DFT results

[HSE] C9H7AgBF4N7 (101) (P21/m), terminated by 2 F over F, B, 4 H and 4 C, from the bulk band edges: ionization potential = 6.85 eV
[r2SCAN with HSE06 band edges] GaPSeS3 (P1), F on S's site, site 1a at 0.59 0.66 0.74: unpaired electrons (charge +1) = 0.00, unpaired electrons (charge 0) = 1, unpaired electrons (charge -1) = 0.00
[r²SCAN] BaCu(SeO3)2 (100) (Pmn21), terminated by Cu over 2 O, from the bulk band edges: ionization potential = 6.43 eV
[HSE] wurtzite gallium nitride (P63mc), (S_N–Sn_Ga) defect complex (remark: shallow levels aren't counted): highest stable charge = 2 e, lowest stable charge = 1 e
[r2SCAN+rVV10] Po2Se (P63mc): exfoliation energy = 25.4 meV/Å², exfoliation energy = 132 meV/atom, layer step in vacuum level = 1.03 eV, layer thickness between outermost nuclei = 3.58 Å
[r²SCAN] Sc4NiPt2Zn (R-3m), (10-11) surface, ending in half a plane of Zn over Sc: work function = 3.50 eV
[r²SCAN] Zr2Ni2GaBi (001) (I-42d), terminated by a half layer of Ni over Zr: work function = 3.76 eV
[r²SCAN] SrAl2(PO4)2F2 (P212121), neutral O vacancy, site 4a at 0.21 0.53 0.95, O-rich: formation energy = 5.13 eV